Computed values

tetragonal Cd4HgSeTe4 [#119] by r2SCAN meta-GGA => E_form -0.52 eV per atom
tetragonal BaHgAsH [#129] by DFT-LDA => E_form -0.73 eV per atom
monoclinic Ba2Ag3In [#8] by HSE06 hybrid DFT (remark: doubtful: it includes the strain energy of another functional's geometry) => E_form -0.30 eV per atom
Hf2ZrTiN4 [Pmmm] by DFT (PBEsol) => E_form -1.95 eV per atom
orthorhombic Au3Si [#25] by DFT-LDA (remark: doubtful: it includes the strain energy of another functional's geometry) => E_form 0.10 eV per atom
tetragonal KTlS2 [#140] by RPA@r2SCAN => E_form -0.83 eV per atom
trigonal Sn2STe3 [#164] by HSE06 hybrid DFT (remark: doubtful: it includes the strain energy of another functional's geometry) => E_form 0.00 eV per atom
tetragonal Ba2Sr2Ca4Si3Ge [#107] by r2SCAN meta-GGA => E_form -0.56 eV per atom